Calculated properties

Formula	Symmetry	Case	Method	Remark	Result
atomic O adsorbed on hydroxylated α-Al2O3(0001), with 5.1 terminal OH and 5.1 bridging OH per nm²	-	coverage of 0.73 nm⁻²	rev-vdW-DF2//r2SCAN+rVV10	not checked against measurements; a bond of the surface opens	adsorption energy (negative if bound) -2.26 eV; adsorption energy per half O2 molecule consumed, free O2 as reference 0.82 eV
ordered Hf0.5Zr0.5O2	P-1	Si substitutional on O, ordered alloy, Wyckoff position 2i with 1 Hf, 2 Zr and 1 O neighbors at an average distance of 2.20 Å, chemical potentials of the pure elements	DFT-HSE06	not checked against measurements	formation energy for EF in the middle of the band gap 5.45 eV; most stable charge state with the Fermi level at midgap 4 e; energy of formation for net charge +4 with the electron chemical potential at the VBM -5.44 eV; energy of formation for net charge +2 with the electron chemical potential at the VBM 1.29 eV; energy of formation for net charge 0 with the electron chemical potential at the VBM 9.95 eV; energy of formation for net charge -2 with the electron chemical potential at the VBM 19.32 eV
reaction Mo(PhMe)2(g) + 3 H2(g) → Mo(s) + PhMe(g) + 7/2 C2H4(g)	-	-	rev-vdW-DF2	this method missed its lab check, putting depositions too far uphill	electronic reaction energy ΔEr 0.00 eV; ΔG_rxn (200 °C, each gas at 1 bar) -0.78 eV; ΔG_rxn (300 °C, each gas at 1 bar) -1.02 eV; ΔG_rxn (400 °C, each gas at 1 bar) -1.24 eV
gas-phase reaction Si(CH3)3(N(C(CH3)(NCH3))(CH3)) → Si(CH2)(CH3)(N(C(CH3)(NCH3))(CH3)) + CH4	-	-	ωB97M-V//PBE0-D3(BJ)	not checked against measurements	ΔH_298K of reaction 171.3 kJ mol⁻¹
the reaction CH3OH* → CH3O* + H* on W(110)	-	-	harmonic transition-state theory on RPBE//rev-vdW-DF2	-	log10 of the forward rate coefficient in s⁻¹ at 200 °C 9.3; log10 of the forward rate coefficient in s⁻¹ at 300 °C 9.9; log10 of the forward rate coefficient in s⁻¹ at 400 °C 10.3; log10 of the reverse rate coefficient in s⁻¹ per surface site at 300 °C, for unit coverages of the reacting species -0.9; log10 of the fraction of gas-phase collisions with the surface that lead to reaction at 300 °C -3.9
Al7BN8	Cm	As on Al's site, an ordered alloy, on the 4b site with 4 N neighbours at a mean 1.90 Å, with the pure elements as reservoirs	DFT-HSE06	not checked against measurements	formation energy for EF in the middle of the band gap 4.57 eV; most stable charge state with the Fermi level at midgap 2 e; energy of formation for net charge +2 with the electron chemical potential at the VBM -0.49 eV; energy of formation for net charge 0 with the electron chemical potential at the VBM 5.78 eV; energy of formation for net charge -2 with the electron chemical potential at the VBM 14.23 eV
neutral K atom interacting with a neutral Hg atom in vacuum	-	lowest state found, impact parameter b = 0, vs. Ecm	scalar-relativistic CCSD(T)	not checked against measurements	turning-point distance for a collision energy of 1000 eV 0.633 angstrom; turning-point distance for a collision energy of 3000 eV 0.4445 angstrom
gaseous ZnMe(hfac)	-	hfac: hexafluoroacetylacetonato	PBE0-D3(BJ)	-	μ 0.31 D; HOMO energy, E_HOMO -8.22 eV; computed HOMO-LUMO energy gap 5.26 eV; zero-point correction 270.1 kJ mol⁻¹; standard molar entropy S°_m(298 K) 536 J/(mol K); ω of the strongest IR band (harmonic) 1241 cm-1
amorphous Ga2O3	-	O atom (bonded to 3 Ga at 1.90 to 1.95 Å), defect-free, quenched sample 3	LAK on r2SCAN geometries	such values missed their lab check; a learned potential made the glass	NQCC C_Q for ¹⁷O 5.41 MHz
loss of one H atom from adsorbed CNH2 to the Ru(10-15) surface, leaving CNH* and H*	-	-	harmonic transition-state theory on r2SCAN+rVV10//rev-vdW-DF2	the same calculation in rev-vdW-DF2 missed its lab check on barriers	log10 of the forward rate coefficient in s⁻¹ at 200 °C 5.9; log10 of the forward rate coefficient in s⁻¹ at 300 °C 7.1; log10 of the forward rate coefficient in s⁻¹ at 400 °C 8.0; log10 of the reverse rate coefficient in s⁻¹ per surface site at 300 °C, for unit coverages of the reacting species -1.0
interstitial H in amorphous InGaZnO4 of low density (5.53 g/cm³)	-	-	HISS	a learned potential made the glass; not checked against measurements; some of its traps are shallow in r2SCAN, and may ionise in a larger cell	between-site standard deviation of EOH − E_hydride (charge state -1, OH adjacent to two trapped electrons) 0.41 eV
aqueous cleavage of the Si-B bond of SiH2(OH)-BH3⁻ (a cluster model of boron-doped silicon) by HF	-	direct mechanism with no adduct intermediate, 3 additional explicit waters, etchant concentration 1 mol/L	ωB97M-V/C-PCM//B3LYP-D4	this method missed its lab check; the change with temperature is unreliable	per-bond log10 TST rate (rate in s⁻¹) for 1 M etchant at T = 80 °C 0.1
In-Ga-Zn oxide (amorphous, 3:1:1 metal atomic ratio)	-	H atom (of a hydroxyl; nearest O at 0.992 and 1.63 Å; its O has In at 2.12 Å (which has 7 O), In at 2.18 Å (6 O)) at interstitial H (charge +1; as a hydroxyl; nearest metals In at 2.4 Å, In at 2.8 Å, Zn at 2.8 Å, In at 2.8 Å and In at 2.9 Å)	LAK on r2SCAN geometries	such values missed their lab check, which had only other elements; a learned potential made the glass	²H quadrupole coupling constant C_Q 0.203 MHz; asymmetry parameter of the nuclear quadrupole interaction 0.01
tetragonal ZrO2 (P42/nmc) whose cation sites are 6.25% Gd and 3.12% Ce and whose O sites are 1.56% vacant for charge compensation	-	fully relaxed, single Zr29Gd2CeO63 SQS	r2SCAN+rVV10	-	effective coordination number around Gd 7.8; mean bond length around Gd 2.345 angstrom; effective coordination number around Zr 6.7; mean bond length around Zr 2.156 angstrom; effective coordination number around Ce 7.8; mean bond length around Ce 2.318 angstrom
the gas-phase dissociative electron attachment e⁻ + SiCl2(CO) → SiCl(CO) + Cl⁻	-	-	B2GP-PLYP-D3(BJ)//ωB97X-D3(BJ)	not checked against measurements	thermodynamic threshold (T = 0 K) 0.27 eV
gas-phase DEA process e⁻ + Mn(OH) → Mn + OH⁻	-	-	B2GP-PLYP-D3(BJ)//ωB97X-D3(BJ)	not checked against measurements	thermodynamic threshold (T = 0 K) 1.47 eV